DFT results

amorphous In-Ga-Zn oxide (In:Ga:Zn = 1:1:4), Zn atom (bonded to 4 O; 3.61 Å from the defect) at an O vacancy holding one H (charge -1; as H on metal; the missing O was bonded to 1 In and 3 Zn; nearest metals Zn at 1.6 Å, Zn at 1.8 Å, In at 2.0 Å, Zn at 2.1 Å and Zn at 3.5 Å)
functional: r²SCAN
remark: such values missed their lab check; a learned potential made the glass; it may ionize in a larger cell; metals trap two of the electrons, and in HSE06 such forms are almost never as stable as charge +1
⁶⁷Zn quadrupole coupling constant (C_Q): -32.1 MHz
η$_{Q}$: 0.85

substrate-free Hf$_{0.5}$Zr$_{0.5}$O$_{2}$ film 4 cation layers thick, cut parallel to the (010) plane of the non-polar Pbcn crystal, clean slab, Hf and Zr on alternating planes, indexed to a 4.9 × 5.7 × 5.2 Å bulk cell
functional: r2SCAN+rVV10
remark: not checked against measurements
effective coordination number (ECN) in cation layer 1, counting from the face with higher E$_{vac}$: 4.7
effective coordination number (ECN) in cation layer 2, counting from the face with higher E$_{vac}$: 5.7
effective coordination number (ECN) in cation layer 3, counting from the face with higher E$_{vac}$: 5.7
effective coordination number (ECN) in cation layer 4, counting from the face with higher E$_{vac}$: 4.8